First-principles data

When scandium indium oxide (ScInO₃) in P2/m, #10 is calculated with PBEsol, the ⟨dNN⟩ (Sc site, 4-fold coordination) is 1.983 angstrom.
When ScB₃N₄ in Cm, #8 is calculated with r²SCAN, the ⟨dNN⟩ (Sc site, 4-fold coordination) is 2.113 angstrom.